Simulation summary

Crystal	Space group	Functional	Remark	Result
ordered GaAs0.8Sb0.2	No. 44	DFT-PBEsol	-	maximum first-shell bond length around arsenic 2.473 Å
Ge2 O8 Si1 W1	No. 12	DFT-PBE	doubtful: it includes the strain energy of another functional's geometry	formation enthalpy -1.79 eV/atom